Simulation summary

r²SCAN predicts that orthorhombic Pd5Tl3 (No. 51) has a K0 of 117 GPa.
r²SCAN predicts that tetragonal TaGaSn (No. 129) has a G of 50.4 GPa and a Young's modulus of 133 GPa.
r²SCAN+rVV10 predicts that the (011) surface of BaSb2Te4 (Pnma) has a surface energy per unit area of 0.39 J/m^2.
HSE06, as a correction to r²SCAN+U gives monoclinic Ra3Mo2O9(010) surface (No. 8) (remark: a learned potential puts a cut that couldn't be used 0.25 J/m² lower) an electron affinity χ calculated with HSE06 of 2.67 eV and an IP (HSE06) of 6.33 eV.
r²SCAN+rVV10 predicts that trigonal Dy6H8O3Cl4 (No. 156) has a minimum splitting between the top two valence bands near the VBM of 0.12 eV, a mh* along the lightest direction of 0.24 m_0, an energy separation between the VBM and the opposite-spin valence band edge of 0.00 eV and a splitting between the top two valence bands at the VBM of 0.12 eV.
r²SCAN predicts that monoclinic Cs8USn7I8O48 (No. 5) has a V/N of 18.9 Å³ per atom.
r²SCAN gives monoclinic Cs3KLi2(PO4)2 (No. 11) a magnetic moment of 0.00 μ_B/atom.
r²SCAN gives monoclinic V2GeAs3 (No. 12) a V/N of 16.1 Å³ per atom.
r²SCAN predicts that the (010) surface of Lu2Ni2In (Cmmm) (remark: on the Lu side of (010), nearest to Lu and Ni) has a r2SCAN energy of CH4 fragments coadsorbed on neighboring sites of -0.55 eV.
r²SCAN predicts that tetragonal MgTaN2 (No. 141) has a G of 192 GPa and a Young's modulus of 464 GPa.
G₀W₀@r²SCAN gives spinel Y2CdSe4 (Fd-3m) (start: r²SCAN) a min. Eg^dir (G0W0, r2SCAN start) of 2.02 eV and an energy of the minimum direct gap above Eg in r²SCAN-based G₀W₀ of 0.00 eV.
r²SCAN gives triclinic Sr8Ca8Y7BeRu8O48 (No. 1) a K0 of 138 GPa.